Simulation summary

Gd3 Na3 Sb4 Zn1 [Cmc21, No. 36]; PBE+U; maximum local spin moment: 7.010 Bohr magnetons
Al1 O8 V1 W2 [P2/c, No. 13]; DFT (r2SCAN); maximum local spin moment: 1.890 Bohr magnetons
Cu2 F6 Mn2 O1 [Fd-3m, No. 227]; PBE+U; maximum local spin moment: 4.520 Bohr magnetons
F11 Na1 Ti1 V2 [C2/m, No. 12]; DFT (r2SCAN); maximum local spin moment: 1.820 Bohr magnetons
FeNiO2 [C2/m], +2% biaxial strain in the (100) plane; DFT-PBEsol; maximum local spin moment: 3.399 Bohr magnetons
Mn4O3S3 [R32]; DFT (r2SCAN); maximum local spin moment: 4.255 Bohr magnetons
Cr1 Cs1 P2 Se7 [C2, No. 5], uniaxial strain ε = -0.5% along [100]; DFT-PBE; maximum local spin moment: 2.842 Bohr magnetons; strain energy per atom: 0.109 meV per atom; uniaxial normal stress (compression negative): -0.210 GPa
alpha-iron(II) sulfate, uniaxial strain ε = -1.2% along [100]; LDA+U; maximum local spin moment: 3.799 Bohr magnetons; vs observed: unstrained FeSO4 (orthorhombic, Cmcm): ordered moment = 4.1 μB (for Fe, 4.2 K)